DFT results

At the HSE06+D3 level, Zn4Se2I3Br in Pmm2 shows a calculated energy gap of 3.0 eV.

At the r2SCAN meta-GGA level, ScMoB4 in P6/mmm shows a calculated energy gap of 0.0 eV.

According to HSE06 hybrid DFT, Dion–Jacobson Nb2BiCsO7 has a calculated energy gap of 4.0 eV.

According to r2SCAN+rVV10, Si<sub>3</sub>Cl<sub>4</sub>F<sub>4</sub> in P1, #1 has a calculated energy gap of 2.2 eV.

At the r2SCANh level, In<sub>4</sub>As<sub>2</sub>Se<sub>3</sub> in Imm2, #44 shows a calculated energy gap of 1.0 eV.

According to r2SCAN+rVV10, Tl2MoO4 in C2 has a calculated energy gap of 3.3 eV.

According to HSE06 hybrid DFT, Ho<sub>2</sub>ZnTiO<sub>6</sub> in P2<sub>1</sub>/c, #14 (remark: 4f levels left out) has a calculated energy gap of 4.8 eV.

According to r2SCAN meta-GGA, Hf<sub>3</sub>Ti<sub>2</sub>Ga<sub>3</sub>H in P6<sub>3</sub>/mcm, #193 has a calculated energy gap of 0.0 eV.

According to HSE06+D3, PbIF in P4/nmm has a calculated energy gap of 2.5 eV.

At the DD-r2SCANH with spin-orbit coupling level, Cs<sub>4</sub>MoO<sub>5</sub> in C2, #5 shows a calculated energy gap of 5.9 eV.

At the DFT (PBEsol) level, Na<sub>3</sub>Sm<sub>2</sub>(BO<sub>3</sub>)<sub>3</sub> in Ima2, #46 (remark: 4f levels left out) shows a calculated energy gap of 4.0 eV.

According to r2SCAN meta-GGA, CsRbCl<sub>2</sub> in Fm-3m, #225 has a calculated energy gap of 5.9 eV.